Computed values

MACE-MPA-0 (machine-learned potential) predicts that trigonal NbAlMo (P3m1, #156) has a lowest zone-center optical phonon frequency (negative if imaginary) of 160.0 cm-1.

PET-OMAD-S (machine-learned potential) gives tetragonal HfO2 (+2% [001] uniaxial strain) a lowest zone-center optical phonon frequency (negative if imaginary) of 69.16 cm-1.

PET-OMAD-S (machine-learned potential) gives ilmenite-type LiNbO3 (R-3, #148) (at 12 gigapascals) a lowest zone-center optical phonon frequency (negative if imaginary) of 171.5 cm-1.

GGA-PBE gives rhombohedral Li5NCl2 (R-3m, #166) (at 12 gigapascals) a lowest zone-center optical phonon frequency (negative if imaginary) of 144.2 cm-1.

PET-OMat-S (machine-learned potential) predicts that orthorhombic Pb2Hg3S4Se (Imm2, #44) has a lowest zone-center optical phonon frequency (negative if imaginary) of -30.13 cm-1.

MACE-MPA-0 (machine-learned potential) gives tetragonal Zr3HfO8 (P-4m2, #115) ((001) biaxial strain, ε∥ = +2.25%, ε⊥ = 0) a lowest zone-center optical phonon frequency (negative if imaginary) of -75.28 cm-1.

r²SCAN gives orthorhombic YAg (Cmcm, #63) a lowest zone-center optical phonon frequency (negative if imaginary) of 88.66 cm-1.

PET-OMat-S (machine-learned potential) gives trigonal Fe5CoSe6 (P-3m1, #164) a lowest zone-center optical phonon frequency (negative if imaginary) of 34.76 cm-1.

rev-vdW-DF2 gives 2H-WSe2 (at 6 gigapascals) a lowest zone-center optical phonon frequency (negative if imaginary) of 36.67 cm-1.

GGA-PBE predicts that orthorhombic NaCs3H4 (Pmmm, #47) has a lowest zone-center optical phonon frequency (negative if imaginary) of -338.0 cm-1.

SevenNet-l3i5 (machine-learned potential) predicts that hexagonal ZnO (P6_3mc, #186) has a lowest zone-center optical phonon frequency (negative if imaginary) of 65.74 cm-1.

PET-MAD-S 1.6 (machine-learned potential) gives orthorhombic SnSi3 (Fmm2, #42) a lowest zone-center optical phonon frequency (negative if imaginary) of 112.5 cm-1.